Calculated properties

Task: estimate the DFT-LDA result for Bi2Sb2S3Se3 [R3m] (remark: doubtful: it includes the strain energy of another functional's geometry).
Answer: heat of formation -0.32 eV per atom

Task: estimate the HISS result for InAu3Sc4 [R-3m] (external pressure of 3 GPa).
Answer: minimum optical phonon frequency ω_min at the Γ point (imaginary modes negative) 19.31 1/cm